First-principles data

compound  space group  case  theory  ΔE_sub [eV]
CoAsS  Pmn21  Cl substituting for S, 1 in 8  HSE  1.76
Sr2Zn2As3  C2/m  Hg substituting for Zn (site 1 of 2), 1 in 12  HSE  0.71
Ti2IrAl3  P6_3/mmc  point defect Ag_Ir, on 1 of 6 sublattice sites  HSE  2.33
Al  P4_132  point defect Ge_Al (site 1 of 2), on 1 of 40 sublattice sites  r²SCAN  0.50